Calculated properties

formula; symmetry; case; theory; remark; formation energy [eV atom⁻¹]; lab value
ZnBaS2O8; P-3; -; MACE-MPA-0 (machine-learned potential); -; -2.0; -
SnHf3C4; Pm; -; DFT-r2SCAN; -; 0.2; -
La2Fe2CSi2; C2/m; -; PET-OMat-S (machine-learned potential); -; -0.6; -
Ga2CdO4; P-42m; -; DFT-PBEsol; -; -1.6; Ga2CdO4 (cubic): formation enthalpy -1355.6 kJ/mol (298 K)
Sr5Se2S2Te; Immm; -; GAM; -; -1.6; -
Sn2AgSb; R-3m; -; DFT-PBEsol; -; 0.0; -
NaPtO6I; P312; -; RPA@r2SCAN; doubtful: it includes the strain energy of another functional's geometry; -0.7; -
Pb2RuCaO6; R3; R3 site ordering, fraction of unlike pairs = 43%; r2SCAN+rVV10; doubtful: it includes the strain energy of another functional's geometry; -1.6; -
Ta8Ge; I4/mmm; -; DFT-PBEsol; -; -0.1; -
CdB2GeO6; R-3; -; MACE-MPA-0 (machine-learned potential); -; -2.1; -
TiSnBa2O6; Fm-3m; -; DFT (LDA); -; -3.1; -
ZnCd2O3; P-3m1; -; MACE-MPA-0 (machine-learned potential); -; -1.2; -
V2Zn3O8; C2/m; -; DFT-r2SCAN; -; -2.1; -
NaHSe; P21/m; -; SevenNet-0+D3(BJ) (machine-learned potential); -; -0.6; NaHSe (phase not stated): formation enthalpy -27.8 kcal/mol, or -0.402 eV/atom (298 K)
ordered Hf0.8Zr0.2Ag; P4/mmm; -; DFT-HSE06; -; 0.1; -
AlPd6Sb; Cmmm; -; DFT-PBEsol; doubtful: it relaxed to a cell whose proportions differ from the given one's by over 8%; -0.5; -